Computed values

a mean-field microkinetic model on optB88-vdW//rev-vdW-DF2 (worse than guessing on published processes) gives thermal ALD of TiSi₂ films on a (021)-oriented, Si-terminated C49-TiSi₂ substrate (axes a < c < b) by successive exposures to Ti(CH₃)Cl₃ and SiH₂I₂ (doses: 10 Pa for 2 s then 100 Pa for 10 s, with 5 s purges) (remark: this model missed its lab check; the model has no sink for the precursor's carbon, so any that stays limits growth; some by-products' volatility is assumed; no growth of TiSi2, with solid C favoured; that may be false, as this functional puts deposition too far uphill) a net Si GPC at 400 °C of 0.00 atoms/nm² and a net Ti GPC at 400 °C of 0.00 atoms/nm².